Computed values

compound  space group  system  theory  remark  result
AlI3/Al-terminated Al3Ti(110) with an Cl precoverage of 10.0 nm⁻²  -  1.4 nm² surface supercell  rev-vdW-DF2  the surface itself rearranges; the layer has a lower arrangement that the search missed; may include a further rebuilding of the surface  Al-I bond length within the adsorbate 2.52 Å
amorphous oxide with a metal composition of In:Ga:Zn = 2:1:3  -  Zn atom (bonded to 4 O; to 5 O without the defect; 2.34 Å from the defect) at an O vacancy holding one H (charge +1; as H on metal; the missing O was bonded to 3 In and 1 Zn; nearest metals In at 2.0 Å, Zn at 2.3 Å, In at 2.4 Å, In at 2.5 Å and Zn at 2.8 Å)  HSE06 on r2SCAN geometries  such values missed their lab check; a learned potential made the glass  quadrupole coupling C_Q of ⁶⁷Zn -21.2 MHz
ZrN (zirconium nitride)  Fm-3m  rhodium diffusion via vacancies, Zr-substitutional, in a pair with V_Zr, rich limits at Δμ_i = 0 or zero vacancy formation energy, whichever is reached first, without other compounds  r²SCAN  this method missed its lab check; diffusion in real samples may be far faster  activation energy of diffusion with equilibrium vacancies (Zr-rich) 4.82 eV; activation energy of diffusion with equilibrium vacancies (N-rich) 2.61 eV
I adatom on Ru(0001) precovered with 4.9 I atoms per nm²  -  1.02 nm² surface supercell  rev-vdW-DF2  -  net Bader charge on the adsorbate -0.18 e; work function change on adsorption 0.07 eV; highest harmonic wavenumber of the adsorbate 128 cm-1
m-hafnium oxide  -  oxygen vacancy defect neighboring titanium substituting for hafnium (VO–TiHf), O sublattice position coordinated by 3 Hf atoms, mean separation 2.08 Å, total spin magnetization 0 μB (charge state +2), 1 μB (charge state +1)  r²SCAN  -  mass-weighted displacement ΔQ between the charge states (+2/+1) 1.87 amu^½ Å; largest displacement of an atom between the charge states (+2/+1) 0.12 Å
pristine monoclinic ZrO2(-111)  -  C atom (in C12H29N3Ta; bonded to 3 H and C; C-C 1.52 Å; one of 6 alike) of reacted Ta(NtBu)(NEt2)3 (split into C12H29N3Ta (on O and Zr) and C4H10N (on Zr)), coverage 0.56 × 10¹⁴ cm⁻²  PBEsol ΔSCF on r2SCAN+rVV10 geometries  its lab check passed, but had no case like this; other products may be lower  core-level C 1s binding energy (from the vacuum level of the adsorbate-free surface, calibrated to one measured line) 290.37 eV
amorphous InGaZnO4 with 6.9 OH per nm²  -  C atom (bonded to 3 H and N; one of 8 alike) of intact adsorbed Hf(NMe2)4, coverage 0.86 per nm²  r2SCAN ΔSCF on r2SCAN+rVV10 geometries  not checked against measurements; one small patch, and a learned potential made the glass; the surface is metastable, as it has a lower form  core-level C 1s binding-energy shift (relative to C bonded to 3 H and N in gaseous Hf(NMe2)4, a mean over 8 such atoms) -0.49 eV; initial-state part of the C 1s shift (relative to C bonded to 3 H and N in gaseous Hf(NMe2)4, a mean over 8 such atoms) 0.31 eV; final-state (screening) part of the C 1s shift (relative to C bonded to 3 H and N in gaseous Hf(NMe2)4, a mean over 8 such atoms) -0.80 eV
a single Mg adatom on bare TiC(100)  -  -  r2SCAN+rVV10  -  distance to the nearest C atom (at the easiest hop's saddle) 2.52 Å; height above the clean surface's outermost atom (at the easiest hop's saddle) 2.14 Å; Bader charge (at the easiest hop's saddle) 0.88 e; magnitude of its Hirshfeld spin moment (at the easiest hop's saddle) 0.66 μB
aqueous-phase scission of the silicon–oxygen bond in Si(OH)3-OSi(OSiH3)3 (a molecular model for SiO2) by the HF2⁻ ion  -  3 extra explicit H2O, [etchant] = 1 M, associative pathway  PBE0-D3(BJ)/SMD//B3LYP-D4  this method missed its lab check  Gibbs energy of the reactant complex relative to the separated reactants (25 °C) 4.0 kJ/mol; Gibbs energy of the first transition state relative to the separated reactants (Si-F forms and H transfer, 25 °C) 56.1 kJ/mol; Gibbs energy of the first intermediate relative to the separated reactants (adduct, 25 °C) 32.0 kJ/mol; Gibbs energy of the second intermediate relative to the separated reactants (adduct, 25 °C) 39.0 kJ/mol; Gibbs energy of the third transition state relative to the separated reactants (Si-O breaks, 25 °C) 44.9 kJ/mol; Gibbs energy of the product complex relative to the separated reactants (25 °C) 5.6 kJ/mol
gaseous MoO2(NEt2)  -  name: (diethylamido)dioxomolybdenum  binary-encounter-Bethe (BEB) theory on G0W0 levels//ωB97X-D3(BJ)  not checked against measurements  peak total electron-impact ionization cross section 21.6 Å²; electron energy at the peak of the ionization cross section 80 eV
gaseous AlMeCl  -  name: chloro(methyl)aluminium  binary-encounter-Bethe (BEB) theory on G0W0 levels//ωB97X-D3(BJ)  not checked against measurements  electron-impact ionization rate coefficient (Maxwellian electrons, kT = 2 eV) 4.5e-16 m³/s; electron-impact ionization rate coefficient (Maxwellian electrons, kT = 3 eV) 3e-15 m³/s; electron-impact ionization rate coefficient (Maxwellian electrons, kT = 5 eV) 1.7e-14 m³/s; electron-impact ionization rate coefficient (Maxwellian electrons, kT = 10 eV) 8.2e-14 m³/s
quartz (silica)  P3221  oxygen vacancy defect neighboring aluminum substituting for silicon (VO–AlSi), total spin moment of 0 μB in the +1 charge state and 1 μB in the 0 charge state, with a metastable structure in the 0 charge state  HSE  one charge is never the lowest (negative U); one vibration describes it poorly; from an extrapolated curve; such values missed their lab check  Huang Rhys factor (charge 0, from the geometry of charge +1) 43
Ir(111), with a quarter layer of O in fcc hollows (2×2)  -  surface O atom (bonded to H, and to Si of the adsorbate; 2.0 Å above the adsorbate-free surface's top heavy atom) beside reacted SiH3(NEt2) (split into C4H11NSi (on Ir and O), OH (with O from the slab, with no bond to the surface) and H (on Ir)), coverage 0.98 per nm²  PBEsol ΔSCF on r2SCAN+rVV10 geometries  its lab check passed, but had no case like this; other products may be lower  core-level O 1s binding energy (from the Fermi level, calibrated to one measured line) 531.32 eV
the reaction SiHCl3* → SiHCl2* + Cl* on Co/Si-terminated CoSi(100) precovered with 13.7 Si per nm²  -  1.17 nm² cell  optB88-vdW//rev-vdW-DF2  the same calculation in rev-vdW-DF2 missed its lab check on clean surfaces' barriers; the saddle is mainly another motion than the bond's breaking; it binds differently on the clean surface  energy of the transition state less that on the clean surface, both relative to the gas 1.05 eV
reaction ScCp2Cl* → ScCpCl* + (Cp)* on Al/Sc-terminated Al3Sc(111) precovered with 6.9 CH3 per nm²  -  2.03 nm² surface supercell  rev-vdW-DF2  the barrier may be far too high, as the path may not begin at the reactant's lowest pose; DFT didn't follow the whole path  Sc-C distance in the transition state (breaking bond) 2.52 Å; magnitude of the transition state's imaginary frequency (rigid slab) 58 cm-1; net Bader charge on the adsorbate in the transition state -0.31 e; zero-point correction to the forward barrier -0.03 eV
ordered Hf0.5Zr0.5O2  Pc  nitrogen substituting for oxygen (NO), O site, 2 Hf + 1 Zr neighbours at a mean 2.11 Å, net moment 1 μB at charge 0 and 0 μB at charge -1, metastable form at charge -1  HSE  one charge is never the lowest (negative U); such barriers missed their lab check, and real ones can be far lower  classical capture barrier from the configuration-coordinate curves (electron capture at charge 0) 1.04 eV; Marcus capture barrier (electron capture at charge 0) 0.93 eV